DFT results

Br4 Cs2 F2 U1 (space group C2/m, no. 12); r²SCAN+U; average Bader volume of Cs: 39.9 Å^3; average Bader volume of U: 19.4 Å^3; average Bader volume of Br: 42.1 Å^3; average Bader volume of F: 19.7 Å^3
Au1 Sn1 Te4 (space group P2/m, no. 10); r²SCAN+rVV10; average Bader volume of Au: 25.3 Å^3; average Bader volume of Sn: 23.5 Å^3; average Bader volume of Te: 35.8 Å^3
La4SiO2 (space group Cmcm); r2SCAN; average Bader volume of La: 24.6 Å^3; average Bader volume of Si: 32.4 Å^3; average Bader volume of O: 14.1 Å^3
Cr2 Na2 S6 Sb1 (space group C2/m, no. 12); r2SCAN; average Bader volume of Na: 9.5 Å^3; average Bader volume of Cr: 9.8 Å^3; average Bader volume of Sb: 16.9 Å^3; average Bader volume of S: 28.3 Å^3
Ba2 Cr3 O7 Y1 (space group Pmmm, no. 47); r²SCAN+U; average Bader volume of Ba: 21.8 Å^3; average Bader volume of Y: 12.1 Å^3; average Bader volume of Cr: 10.9 Å^3; average Bader volume of O: 12.4 Å^3
As1 Au2 Ba6 (space group Pnnm, no. 58); r2SCAN; average Bader volume of Ba: 47.2 Å^3; average Bader volume of Au: 58.2 Å^3; average Bader volume of As: 50.0 Å^3
ScGa5Al (space group P4/mmm); r2SCAN; average Bader volume of Sc: 11.6 Å^3; average Bader volume of Ga: 21.4 Å^3; average Bader volume of Al: 8.7 Å^3
Au5 Si1 (space group P1, no. 1); r2SCAN; average Bader volume of Au: 20.2 Å^3; average Bader volume of Si: 10.5 Å^3
Cu1 F6 Nb1 (space group Fm3̄m, no. 225); r2SCAN; average Bader volume of Cu: 11.5 Å^3; average Bader volume of Nb: 8.8 Å^3; average Bader volume of F: 16.0 Å^3
As2 Au1 Pd8 (space group C2/m, no. 12); r2SCAN; average Bader volume of Pd: 16.3 Å^3; average Bader volume of Au: 18.7 Å^3; average Bader volume of As: 13.4 Å^3
Y4Rh2Ga (space group R-3m); r2SCAN; average Bader volume of Y: 17.2 Å^3; average Bader volume of Rh: 34.7 Å^3; average Bader volume of Ga: 24.9 Å^3
CeYGa3 (space group Cmcm); r2SCAN; average Bader volume of Ce: 23.0 Å^3; average Bader volume of Y: 18.1 Å^3; average Bader volume of Ga: 25.2 Å^3